Al self-diffusion along the coincidence interface of Al(111) with N-terminated TiN(111), 13:12 heterointerface supercell, azimuthal angle 16.1°, misfit strain of -1.7% and -1.7% accommodated in TiN
functional: RPBE
remark: the same calculation in r2SCAN missed its lab check; an idealized interface; the clean interface may be only metastable; may depend on the cell's width
formation energy E_f of the Al self-interstitial defect: 2.06 eV